Simulation summary

At the hybrid DFT (HSE06) level, Sr on Hf's site next to W on Hf's site in monoclinic HfO2 (P21/c) (charge -2, spin 1, about C1 symmetry, nucleus: W with 7 O at 1.95 to 2.24 Å, part of the defect and with the most spin) shows a net spin on the atom (in its Voronoi cell) of 1.486 electrons, a net s spin on the atom (in its PAW sphere) of 0.070 electrons, a net p spin on the atom (in its PAW sphere) of 0.005 electrons, a net d spin on the atom (in its PAW sphere) of 1.411 electrons and a net f spin on the atom (in its PAW sphere) of 0.001 electrons.
According to r2SCAN on HSE06 geometries, iron on the silicon site (Fe_Si) in beta-SiC (3C polytype, charge +2, spin 1, about Td symmetry, nucleus: Si with 4 C at 1.88 to 1.89 Å, 5.34 Å from the atom with the most spin, mean of 12 alike) (remark: may be spin-contaminated) has a net spin on the atom (in its Voronoi cell) of 0.000 electrons.